formula	symmetry	system	theory	outer atoms move out from slab middle (Sr) [Å]
Sr2Pt3O8 (0001) surface	R-3m, #166	Sr termination above 3 O	r2SCAN	-0.34